tetragonal Cu4La5P4O4Cl2 (space group I4/mmm) by DFT (r2SCAN) → total magnetic moment per atom 0.00 μB per atom
cubic calcium ytterbium rhodium hydride CaYbRhH6 (space group F-43m) by DFT (PBEsol) → mean atomic volume 9.8 Å³/atom
YNiSi (space group P63/mmc) by DFT (r2SCAN) → calculated density 5.35 g/cm3, E_hull (compound itself excluded from the hull) 21 meV atom⁻¹, cohesive energy (E_coh) 5.30 eV per atom, Fermi-level density of states 0.84 per eV per atom
spinel Rh2MgO4 (space group Fd-3m), temperature: 300 by Boltzmann equation in r2SCAN → r²SCAN-calculated mean κph at room temperature 55.8 W/(m K), r2SCAN BTE phonon thermal conductivity κph in the direction of poorest heat conduction at room temperature 55.83 W/(m K), ratio of maximum to minimum directional lattice thermal conductivity at room temperature from the Boltzmann transport equation with the r2SCAN functional 1.00, mean phonon Γ/ω at room temperature (r2SCAN BTE) 0.5 %, wave-like tunneling fraction of the lattice thermal conductivity at room temperature from the Boltzmann transport equation with r2SCAN 1 %
tetragonal Li2CN2 (space group I4/mmm) by DFT (r2SCAN) → ε∞ 2.64
tetragonal Ba2Ra2P2O (space group I4/mmm) by r2SCAN+rVV10 → ΔEf -1.65 eV per atom
CuTiS2 (space group R3m) by r2SCAN+rVV10 → ΔEf -1.13 eV per atom
orthorhombic mercury zinc sulfide HgZn2S3 (space group Cmc2_1) by hybrid DFT (HSE06) → computed direct gap Eg^dir 2.17 eV, computed electronic band gap Eg with SOC included 2.16 eV, calculated density 5.44 g/cm3, E_hull (compound itself excluded from the hull) 6 meV atom⁻¹
monoclinic NaScS2O8 (space group C2/m) by r2SCAN+rVV10 (remark: without LO-TO splitting) → highest Γ-point phonon frequency 1311 cm-1
monoclinic lithium thallium cadmium oxide LiTlCdO3 (space group C2/m) by DFT (r2SCAN) → mean atomic volume 12.4 Å³/atom
hexagonal titanium niobium boride TiNbB4 (space group P6/mmm) by DFT (r2SCAN) → room-temperature resistivity 5.9 μΩ cm
tetragonal Ni2PdBe3 intermetallic (space group P4/mmm) by DFT (PBEsol) → ΔEf -0.52 eV per atom
tetragonal Rb2Br3ClF2 (space group P4mm) by hybrid DFT (HSE06) → computed bandgap energy 2.92 eV
tetragonal ZnB2H8 (space group I4_122) by DFT (r2SCAN) → calculated density 1.10 g/cm3, E_hull (compound itself excluded from the hull) 6 meV atom⁻¹, cohesive energy (E_coh) 3.02 eV per atom
orthorhombic lanthanum bismuth sulfide La4Bi2S9 (space group Pnma) by DFT (r2SCAN) → ε∞ 8.56
orthorhombic IO2F (space group P2_12_12_1) by r2SCAN+rVV10 → ΔEf -0.75 eV per atom
rhombohedral gallium aluminum oxide GaAlO3 (space group R-3), temperature: 300, doping: 20 by r2SCAN's bands with HSE06's correction to the gap (without spin-orbit coupling) → computed E_CBM − E_VBM of the bands used (negative for an overlap) 6.08 eV
monoclinic lithium lead indium selenide LiPb2InSe4 (space group C2/m) by hybrid DFT (HSE06) → computed bandgap energy 0.71 eV
tetragonal mercury hafnium chloride Hg2HfCl6 (space group I-4) by r2SCAN+rVV10 → total magnetic moment per atom 0.00 μB per atom
hexagonal mercury niobium sulfide HgNbS2 (space group P-6m2) by r2SCAN+rVV10, from the optical spectrum → Drude plasma frequency 3.77 eV
rhombohedral BaTeO3 (space group R3m) by r2SCAN+rVV10 → largest principal effective mass of holes 1.67 m₀, energy separation between the highest and second-highest valence bands at the VBM k-point 1.78 eV, closest approach in energy of the next band to the lowest conduction band in the vicinity of the CBM 0.00 eV, smallest separation ΔE_min to the next band for near-edge hole states 1.66 eV
rhombohedral potassium silver calcium chloride KAgCa2Cl6 (space group R3) by hybrid DFT (HSE06) → computed direct gap Eg^dir 5.24 eV
K3Na2InO4 (space group P21/c) by DFT (r2SCAN) → ΔEf -1.51 eV per atom
Pb3(CN2)S2 (space group C2/m) by r2SCAN+rVV10 → calculated density 7.27 g/cm3, cohesive energy (E_coh) 4.39 eV per atom
Sr3Ge2C6H3 (space group R3m) by DFT (PBEsol) → mean atomic volume 14.6 Å³/atom
titanite-type TaAlCaO5 by a calculation of effective masses (r2SCAN on HSE06's structure, without spin-orbit coupling) → hole effective mass in the lightest direction 2.09 m₀, largest principal effective mass of holes 7.74 m₀, energy separation between the highest and second-highest valence bands at the VBM k-point 0.35 eV, closest approach in energy of the next band to the lowest conduction band in the vicinity of the CBM 0.08 eV, smallest separation ΔE_min to the next band for near-edge hole states 0.11 eV
Bi2Ti2S5 (space group P-6m2) by r2SCAN+D4 → calculated density 5.73 g/cm3, E_hull (compound itself excluded from the hull) 108 meV atom⁻¹, Fermi-level density of states 0.53 per eV per atom
beta-Si3N4 by hybrid DFT (HSE06) → total magnetic moment per atom 0.00 μB per atom
rhombohedral thallium zinc chloride Tl4ZnCl6 (space group R-3c) by DFT (r2SCAN) → mean atomic volume 29.2 Å³/atom
hexagonal tungsten ruthenium boride WRu4B7 (space group P-6m2) by DFT (r2SCAN) → calculated density 9.54 g/cm3, E_hull (compound itself excluded from the hull) 29 meV atom⁻¹, cohesive energy (E_coh) 6.71 eV per atom, Fermi-level density of states 0.27 per eV per atom
rhombohedral GdSbBr6 (space group R3) by r2SCAN+rVV10 → ΔEf -1.37 eV per atom
Cs3AgCl2 (space group P4/mmm) by DFT (r2SCAN) → total magnetic moment per atom 0.00 μB per atom